[r2SCAN+SOC] tetragonal Pd6ZrLa (P4/mmm, no. 123), neutral Pd-site vacancy (next to 8 Pd and 4 Zr), supercell size: 32 atoms, reference: pure elements (remark: doubtful: it includes the strain energy of another functional's geometry): defect formation energy = 2.23 eV
[DFT-HSE06] rhombohedral Al2Ag2Co(11-20) surface (R3m, no. 160), d_slab = 5.6 Å: magnetic moment per atom = 0.35 μB per atom
[PET-MAD-S 1.6 (machine-learned potential)] monoclinic Pt4Rh3Ru2 (C2/m, no. 12): bulk elastic modulus = 249 GPa
[PET-MAD-S 1.6 (machine-learned potential)] K2TlVSe4 (I-42m), (100) surface, 7.8 Å film: E_surf = 0.23 J/m²
[DFT (LDA)] HfTi2Al4 (I4/mmm), (101) surface, 4.1 Å film (remark: doubtful: it includes the strain energy of another functional's geometry): E_surf = 1.96 J/m²
[DFT-PBEsol] orthorhombic Na2K3I5 (Immm, no. 71): mh* (harmonic average over directions) = 1.161 m_0, VRH shear modulus G = 6.90 GPa, Hill Young's modulus EH = 17.73 GPa, isotropic Poisson ratio (VRH) = 0.285, longitudinal sound velocity vl (polycrystalline) = 2.597 km/s
[r2SCAN+rVV10] PdNi2Sn4 (C2/m), (110) surface, 11.6 Å film (remark: doubtful: it includes the strain energy of another functional's geometry): E_surf = 1.34 J/m²
[DD-RSH-CAM] rhombohedral IrSc3O6 (R-3, no. 148), neutral Ir-site vacancy (site 2 of 2), 40-atom host supercell: calculated E_gap (HOMO-LUMO) = 2.817 eV, cell spin magnetic moment = 1 Bohr magnetons, largest on-site spin moment = 0.810 Bohr magnetons
[MACE-MPA-0 (machine-learned potential)] orthorhombic Ga2AuRhSr (Cmme, no. 67), substitutional Co impurity at the Rh site, 1 out of 6: substitution energy = 1.25 eV
[DFT-r2SCAN] rhombohedral Zn2Cd5S6Se (R3m, no. 160), neutral Zn on the Cd site (site 3 of 5), supercell size: 42 atoms, reference: pure elements: defect formation energy = -0.30 eV
[DFT-PBEsol] rhombohedral Ni3PtCo2(0001) surface (R-3m, no. 166), d_slab = 6.2 Å: magnetic moment per atom = 1.05 μB per atom
[DFT-HSE06] sphalerite zinc telluride, substitutional Ir impurity at the Zn site, 1 out of 16: a = 6.141 angstrom, avg. dopant–NN distance (4 neighbors) = 2.631 angstrom, relative change in volume per atom = -0.237 %
[DFT-HSE06] orthorhombic GaPt2CaSi (Cmme, no. 67), substitutional Zn impurity at the Pt site (5-fold site), 1 out of 12 (remark: doubtful: it includes the strain energy of another functional's geometry): substitution energy = 1.51 eV
[BEEF-vdW] monoclinic ZnMgCd2STe3 (Cm, no. 8) (remark: doubtful: it includes the strain energy of another functional's geometry): mixing enthalpy with respect to P3m1 Cd2Zn2STe3 and P3m1 Cd2Mg2STe3 = 2.755 meV per atom
[DFT-r2SCAN] tetragonal InFeMn2N (P4/mmm, no. 123), neutral Mn-site vacancy, supercell size: 30 atoms, reference: pure elements: defect formation energy = 0.32 eV
[DFT-r2SCAN] ScAgZn4 (P63mc): cell volume per atom = 15.8 A^3/atom